DFT results

| crystal | space group | system | method | calculated E_gap [eV] | lab value |
|---|---|---|---|---|---|
| 2H-CuAlO2 | P63/mmc | +2.4% biaxial strain in the (0001) plane | PBE0 | 4.23 | - |
| AlInO3 | R32, no. 155 | - | HSE06@PBE | 4.17 | - |
| anatase HfO2 | I41/amd | - | GW (G₀W₀@PBE) | 6.35 | HfO2 (monoclinic, P21/c): band gap = 5.7 eV |
| BiSnCuNi | Pmm2, no. 25 | - | DFT (PBEsol) | 0.00 | - |
| ZnTe (zinc telluride) | - | biaxial ε_∥ = +2%, (111) plane | DFT (PBE) | 0.84 | unstrained ZnTe (cubic, F-43m): band gap = 2.2 eV (298 K) |
| ZnCd2SSe2 | Cm, no. 8 | - | HSE06@PBE | 1.62 | - |
| GeSi3C4 | P3m1 | - | TASK | 2.72 | - |
| CoSbO4 | I-4m2 | -1.6% biaxial strain in the (100) plane | DFT (PBEsol) | 0.00 | - |